DFT results

Calculations on Si* on Rh(111) with 7.9 pre-adsorbed CO* per nm² (simulation cell of 1.01 nm² in the surface plane) with rev-vdW-DF2 yield a minimum bond length from adsorbed-species silicon to surface rhodium of 2.29 Å.

Calculations on SiH3F adsorbed on Si-terminated MnP-type RhSi(011) (axes b < a < c) with rev-vdW-DF2 (remark: some starts fell apart, so it may be short-lived) yield a minimum bond length from adsorbed-species silicon to surface rhodium of 2.31 Å, a minimum Si-Si bond length between adsorbate and surface of 2.58 Å, a minimum bond length from adsorbed-species hydrogen to surface silicon of 1.68 Å, a minimum bond length from adsorbed-species hydrogen to surface rhodium of 1.71 Å, a d_F–Si of the adsorbed species of 1.61 Å and a length of the longest Si-H bond within the adsorbed species of 1.74 Å.